At the PBEsol level, BeGeCTe [R3m] (on the lattice of BeSnCTe) shows a density of states within about 0.2 eV of the Fermi energy of 0.561 states/eV per atom and a ⟨v_F⟩ of 6.025 10⁵ m/s.
According to PBE, SbTaAs2I2 [P3m1] (at 4 GPa) has a density of states within about 0.2 eV of the Fermi energy of 0.720 states/eV per atom.
According to PBE, CuIn4 [I4/mmm] (+1% uniaxial strain along [001]) has a density of states within about 0.2 eV of the Fermi energy of 0.409 states/eV per atom and a longitudinal stress in uniaxial tension (+) or compression (−) of 0.134 GPa.
At the r2SCAN+D3(BJ) level, BiI [Pm-3m] (remark: doubtful) shows a density of states within about 0.2 eV of the Fermi energy of 0.760 states/eV per atom.
At the r²SCAN level, Ta3W3N4 [P4mm] (+1.5% uniaxial strain along [001]) shows a density of states within about 0.2 eV of the Fermi energy of 0.250 states/eV per atom, a ΔE vs. the undeformed cell of 3.246 meV atom⁻¹ and a longitudinal stress in uniaxial tension (+) or compression (−) of 6.082 GPa.
At the PW91 level, WP [P63mc] shows a density of states within about 0.2 eV of the Fermi energy of 0.656 states/eV per atom.
At the PBEsol level, Zr3CN2 [Immm] (-2% uniaxial strain along [001]) shows a density of states within about 0.2 eV of the Fermi energy of 0.280 states/eV per atom, a ΔE vs. the undeformed cell of 6.697 meV atom⁻¹ and a longitudinal stress in uniaxial tension (+) or compression (−) of -8.654 GPa.
At the optB88-vdW level, ordered Ta0.6Nb0.4C [Cm] (+0.5% uniaxial strain along [001]) shows a density of states within about 0.2 eV of the Fermi energy of 0.797 states/eV per atom.
At the r²SCAN level, CuZn2GaSe4 [R3m] (+2% biaxial strain in the (0001) plane, other dimensions held) shows a density of states within about 0.2 eV of the Fermi energy of 0.258 states/eV per atom, a ΔE vs. the undeformed cell of 8.180 meV atom⁻¹ and an average in-plane stress (tensile positive) of 2.734 GPa.
At the LAK level, TaWC2 [R-3m] shows a density of states within about 0.2 eV of the Fermi energy of 0.353 states/eV per atom and a ⟨v_F⟩ of 7.923 10⁵ m/s.
At the revPBE level, Sn2N2S [Immm] (remark: doubtful) shows a density of states within about 0.2 eV of the Fermi energy of 0.034 states/eV per atom.
At the PBEsol level, Li3Hf2Ir3B [R3m] shows a density of states within about 0.2 eV of the Fermi energy of 0.637 states/eV per atom.
According to LDA, 2H-NbTe2 has a density of states within about 0.2 eV of the Fermi energy of 1.041 states/eV per atom.
At the WC level, NiAl3 [R-3m] (+0.75% uniaxial strain along [0001]) shows a density of states within about 0.2 eV of the Fermi energy of 0.330 states/eV per atom and a ⟨v_F⟩ of 6.603 10⁵ m/s.
At the optB88-vdW level, Ge2SiC [R3m] shows a density of states within about 0.2 eV of the Fermi energy of 0.126 states/eV per atom.
At the LDA level, MoP [P-6m2] (+2.4% uniaxial strain along [11-20]) shows a density of states within about 0.2 eV of the Fermi energy of 0.429 states/eV per atom and a ⟨v_F⟩ of 5.792 10⁵ m/s.
According to PBE, Pb2ZrNbO6 [P4/mmm] has a density of states within about 0.2 eV of the Fermi energy of 0.346 states/eV per atom.
At the PBEsol level, HfTi3Si2Ge2 [Pm] (-2.25% biaxial strain in the (001) plane) shows a density of states within about 0.2 eV of the Fermi energy of 0.325 states/eV per atom, a ΔE vs. the undeformed cell of 13.49 meV atom⁻¹ and an average in-plane stress (tensile positive) of -6.116 GPa.
At the PBE level, SnSSe [P-6m2] shows a density of states within about 0.2 eV of the Fermi energy of 0.419 states/eV per atom.
At the PBEsol level, InTe [Fm-3m] shows a density of states within about 0.2 eV of the Fermi energy of 0.451 states/eV per atom and a ⟨v_F⟩ of 10.27 10⁵ m/s.
At the PBE level, fluorite-type PtSn2 shows a density of states within about 0.2 eV of the Fermi energy of 0.343 states/eV per atom, an isotropic shear modulus μ (Hill approximation) of 24.94 GPa, a modulus of elasticity (Hill average) of 68.36 GPa, an elastic stiffness coefficient c11 of 131.2 GPa, an elastic stiffness coefficient c12 of 66.61 GPa and an elastic stiffness coefficient c44 of 20.97 GPa.
At the PBEsol level, NaAs [P4/mmm] (on the lattice of NaSb) shows a density of states within about 0.2 eV of the Fermi energy of 0.458 states/eV per atom and a ⟨v_F⟩ of 8.048 10⁵ m/s.
According to LDA, ordered CaCd0.5Zn0.5S2 [P4/mmm] (remark: doubtful) has a density of states within about 0.2 eV of the Fermi energy of 0.071 states/eV per atom.
At the PBEsol level, BaMn2As2 [I4/mmm] (+1% biaxial strain in the (001) plane) (remark: doubtful) shows a density of states within about 0.2 eV of the Fermi energy of 0.177 states/eV per atom.
At the PBEsol level, BaTaTe3 [P63/mmc] (at 3 GPa) shows a density of states within about 0.2 eV of the Fermi energy of 0.428 states/eV per atom.
According to PBEsol, a 2D form of TiVO4 has a density of states within about 0.2 eV of the Fermi energy of 0.566 states/eV per atom and a spin polarization around the Fermi energy of 99.89 %.
According to rev-vdW-DF2, CoNiGeSi [P21] (+1% biaxial strain in the (001) plane) has a density of states within about 0.2 eV of the Fermi energy of 0.493 states/eV per atom.
According to LDA, SrSnPb2 [P4/mmm] (at 1 GPa) (remark: doubtful) has a density of states within about 0.2 eV of the Fermi energy of 0.388 states/eV per atom and a ⟨v_F⟩ of 4.688 10⁵ m/s.
At the PBEsol level, TiAl [P-6m2] shows a density of states within about 0.2 eV of the Fermi energy of 1.252 states/eV per atom, a ⟨v_F⟩ of 2.952 10⁵ m/s and a maximum local spin moment of 0.000 μ_B.
According to PBEsol, AlTaS4 [Cmmm] (+1% uniaxial strain along [100]) has a density of states within about 0.2 eV of the Fermi energy of 0.163 states/eV per atom, a ΔE vs. the undeformed cell of 1.353 meV atom⁻¹ and a longitudinal stress in uniaxial tension (+) or compression (−) of 2.410 GPa.
At the LAK level, TaNbCo6 [P4/mmm] shows a density of states within about 0.2 eV of the Fermi energy of 0.593 states/eV per atom.
According to PBEsol, CoCuAl2 [P4/mmm] has a density of states within about 0.2 eV of the Fermi energy of 0.429 states/eV per atom, a ⟨v_F⟩ of 5.139 10⁵ m/s, a spin polarization around the Fermi energy of 2.03 % and a maximum local spin moment of 0.388 μ_B.